First-principles data

C16H20Co3N14O12 (P-1, no. 2) by r2SCAN+rVV10 => band gap pressure coefficient 26.2 meV/GPa, calculated slope of Eg versus the natural logarithm of volume -0.58 eV, calculated direct band gap deformation potential ∂Eg,dir/∂ln V -0.61 eV, logarithmic volume derivative of the magnetic moment 0.00, bulk modulus (K) 22.0 GPa
erbium copper sulfide (ErCuS2) (Pnma, no. 62) by DFT-r2SCAN (remark: 4f levels left out) => band gap pressure coefficient -17.1 meV/GPa, calculated slope of Eg versus the natural logarithm of volume 1.37 eV, calculated direct band gap deformation potential ∂Eg,dir/∂ln V 0.56 eV, bulk modulus (K) 80.3 GPa